DFT results

PdFe5B2 [Immm, no. 71], spin polarization neglected | HSE06 | near-Fermi-level density of states (DOS, window half-width ≈ 0.4 eV) 0.615 states/eV per atom
IrCo3 [Imm2], +1.6% biaxial strain in the (001) plane, other dimensions held | PBEsol+DMFT | calculated bandgap 0.00 eV
Nd2CoO4 [I4/mmm] | PBEsol | volumetric mass density 7.794 g/cm³ | avg. NN distance r_NN 2.119 Å | a-axis lattice constant 3.820 Å | Co-site bond length averaged over the 4 nearest neighbours 1.910 Å
Mg7MnO8 [P4/mmm, no. 123] | r2SCAN | ΔE_f -2.88 eV per atom
Nb2MoAl [Pm-3m, no. 221] | PBEsol | ΔE_f -0.13 eV per atom
NbPt3 [Pm-3m], +0.75% uniaxial strain along [001] | SOGGA | near-Fermi-level density of states (DOS, window half-width ≈ 0.2 eV) 1.327 states/eV per atom | average Fermi velocity 2.568 10⁵ m/s | energy relative to the unstrained structure 0.567 meV atom⁻¹ | uniaxial tensile stress (negative in compression) 1.703 GPa
LiUO3 [R-3c] | PBEsol+U | cell volume per atom 13.1 A^3/atom
HfSi5N8 [I-4, no. 82] | PBEsol (remark: doubtful) | hole effective mass (harmonic mean over directions) 2.041 m_0